DFT results

crystal & symmetry & theory & result \\
\hline
triclinic C$_{30}$H$_{22}$ & P$\bar{1}$ & r2SCAN+rVV10 & energy above the ground-state hull 156 meV atom⁻¹; E$_{coh}$ 5.42 eV/atom; ρ$_{calc}$ 1.32 g/cm^3 \\
Sc2NpPuO8 & Cmmm & DFT (r2SCAN) & effective electron mass in the c direction 4.7 m0; electron m* (∥ a) 14 m0; electron effective mass m$_{e}$* along the b direction 48 m0 \\
Rb2LiVBr6 & C2/m & r2SCAN+U+rVV10 & hole effective mass at 26° from [10$\bar{1}$] 8.9 m0; hole effective mass at 11° from [101] 11 m0; effective mass of holes in the b direction 13 m0 \\
monoclinic Mo2 O9 Sr3 Ti1 & C2 & DFT (r2SCAN) & antiferromagnetic-to-paramagnetic transition temperature 369 K; mean-field transition temperature T$_{MF}$ 572 K; Weiss temperature θ$_{W}$ -458 K; energy width of the spin-wave spectrum 254 meV; maximum magnon propagation speed 100 km/s; minimum spin-wave velocity 48 km/s \\